We ran MACE-MPA-0 (machine-learned potential) on RuCuAl4 [P4/mmm] and found that its cell volume per atom is 16.6 Å³/atom.
Measurements on unstrained GaSb (F-43m) find a longitudinal speed of sound of 4.3 km/s and a transverse speed of sound of 2.52 km/s. Measurements on unstrained GaSb (zincblende, F-43m) find a Poisson's ratio of 0.31 and a Debye temperature of 274 K (200 K, calorimetric). When 2H-GaSb (fixed AlSb cell) is calculated with PET-OMat-S (machine-learned potential), the C44 is 23.40 GPa, the ν_VRH is 0.233, the isotropic aggregate VP is 3.845 km s⁻¹, the transverse elastic wave velocity in the polycrystal is 2.268 km s⁻¹ and the Debye temperature ΘD from the average sound velocity is 240.2 K.
We ran DFT-PBEsol on CdCoO2 [Pmc21] (antiferromagnetic order between adjacent (100) planes) and found that its cell volume per atom is 13.5 Å³/atom.
We ran PET-OMat-S (machine-learned potential) on AlGa3P4 [P-43m] (fixed AlIn3P4 cell) (remark: without LO-TO splitting) and found that its highest optical phonon frequency at Γ is 328 cm-1.